Calculated properties

[r2SCAN+rVV10] a-SiC:H (42 at.% H, Si₄₀C₄₄H₆₀), reaction Si-C + HBr → Si-Br + H-C of one molecule with one Si-C bond, for one 1.89 Å Si–C bond giving a low product, where the attacked Si has 4 C nearest neighbours and the leaving C has 1 H and 3 Si at 84°, 113° and 116° to the bond (remark: the glass is a bond-switching model): zero-point contribution to the precursor-state energy (referenced to the gas-phase molecule and pristine glass) = 0.05 eV, ZPE correction to the TS energy (relative to the gas-phase molecule and the empty glass) = -0.04 eV, zero-point energy correction to the reaction energy (relative to the free gas and the empty glass) = 0.16 eV